DFT (PBEsol) predicts that rhombohedral lutetium scandium selenide LuScSe2 (R-3m, rhombohedral) has a mean ρ0 × λ over crystal directions of 10.46 10⁻¹⁶ Ω m², a basal-plane resistivity scaling figure of merit (ρ0λ) of 10.15 10⁻¹⁶ Ω m², a bulk resistivity × MFP, c direction of 11.14 10⁻¹⁶ Ω m², a Poisson's ratio (Voigt–Reuss–Hill average) of 0.316, an aggregate compressional wave velocity VP of 4.321 km s⁻¹ and a S-wave velocity of the polycrystalline material of 2.243 km s⁻¹.
r2SCAN meta-GGA predicts that hexagonal intermetallic NiRh5 (P-6m2, hexagonal) has a mean ρ0 × λ over crystal directions of 5.134 10⁻¹⁶ Ω m², a basal-plane resistivity scaling figure of merit (ρ0λ) of 4.515 10⁻¹⁶ Ω m² and a bulk resistivity × MFP, c direction of 7.073 10⁻¹⁶ Ω m².